Calculated properties

MgFe<sub>2</sub>P<sub>2</sub>O<sub>8</sub> (No. 1), neutral oxygen vacancy (site 7 of 8), 26-atom cell, from the pure elements by WC (remark: doubtful: it includes the strain energy of another functional's geometry) => E<sub>form</sub> 4.43 eV